Calculated properties

According to r2SCAN meta-GGA, SrThF6 [Fm-3m] (remark: without LO-TO splitting) has an ω_max(Γ) of 560 cm-1.